Calculated properties

Compound	Space group	Method	Result
Ta5Rh4Pt	P4/mmm	r2SCAN	shear modulus G 94.7 GPa; elastic modulus 253 GPa; Poisson's ratio (μ) 0.34; calculated density 16 g/cm^3; incompressibility K 258 GPa; universal elastic anisotropy (AU) 1.5
HfTiNbAu	P4mm, tetragonal	r2SCAN	Hf 5d PDOS per atom integrated over occupied states 3.1; centroid of the occupied Hf 5d PDOS (EF = 0) -2.00 eV; Ti 3d PDOS per atom integrated over occupied states 2.8; centroid of the occupied Ti 3d PDOS (EF = 0) -1.28 eV; Nb 4d PDOS per atom integrated over occupied states 4.5; centroid of the occupied Nb 4d PDOS (EF = 0) -1.45 eV
TiTa2Ir	Ama2	r2SCAN	ρ × λ (worst axis) 14.9 ×10⁻¹⁶ Ω m²
ScVSbO6	C2/c, monoclinic	r2SCAN+U	second-order elastic constant C46 12.3 GPa
Rb2Ti3O7	P21/m, monoclinic	r2SCAN	mh* along b 4.3 mₑ; hole effective mass at 5° from the normal to the bc plane 16 mₑ
Sc6ZnP2Se3	C2/m, monoclinic	r2SCAN	second-order elastic constant C11 182 GPa; second-order elastic constant C12 31.3 GPa; second-order elastic constant C13 42.2 GPa; second-order elastic constant C22 162 GPa; second-order elastic constant C23 73.5 GPa; second-order elastic constant C33 145 GPa
K2Pd3Tl	R-3m	r2SCAN	Drude plasma energy ħΩ_p 4.11 eV; √⟨v_F²⟩ 7.25 ×10⁵ m/s; ρ·λ 22.4 ×10⁻¹⁶ Ω m²; lowest plasma frequency ωp 3.22 eV; highest plasma frequency ωp in any direction 5.48 eV; resistivity–mean free path product along the best axis 13.7 ×10⁻¹⁶ Ω m²
C5H9NO3S	P-1, triclinic	r2SCAN+rVV10 shifted to the HSE06 gap	direct absorption edge (α = 1 μm⁻¹) 3.88 eV; calculated absorption onset energy minus bandgap 0.12 eV; direct absorption edge (α = 10 μm⁻¹) 3.89 eV; direct absorption coefficient at 589 nm 0.00 per μm; ideal solar conversion efficiency of a 0.5 micron thick PV cell without phonon-assisted absorption 0.1 %